DFT results

Sc4SbTe3 (I4/mmm), V_Te× defect (site 1 of 2), 32-atom cell / DFT (PBEsol) / near-Fermi-level density of states (DOS, window half-width ≈ 0.4 eV) 0.677 states/eV per atom
VNbCSn (P-3m1) / DFT (PBEsol) / near-Fermi-level density of states (DOS, window half-width ≈ 0.4 eV) 0.629 states/eV per atom
ordered Hf0.75Zr0.25C (P4/mmm), V_Zr× defect, 32-atom cell / HISS / near-Fermi-level density of states (DOS, window half-width ≈ 0.4 eV) 0.152 states/eV per atom
CsEuF3 (Pm-3m), La substituting for Eu, 1 in 8 / hybrid DFT (HSE06) (remark: doubtful) / near-Fermi-level density of states (DOS, window half-width ≈ 0.4 eV) 0.061 states/eV per atom / spin polarization near E_F 4.48 %
AlB2-type ScB2, Sr_Sc defect, 25% Sr / optB88-vdW / near-Fermi-level density of states (DOS, window half-width ≈ 0.4 eV) 0.351 states/eV per atom
Rh6HfSb (P4/mmm), Ag_Rh defect (site 2 of 2), 1 in 24 / DFT (PBEsol) / near-Fermi-level density of states (DOS, window half-width ≈ 0.4 eV) 0.768 states/eV per atom
VNi2Ga (Fm-3m) / DFT (PBEsol) / near-Fermi-level density of states (DOS, window half-width ≈ 0.4 eV) 1.048 states/eV per atom
Cu5Mo (R-3c), V_Cu× defect (next to 9 Cu and 3 Mo), 36-atom cell / r2SCAN+SOC / near-Fermi-level density of states (DOS, window half-width ≈ 0.4 eV) 0.765 states/eV per atom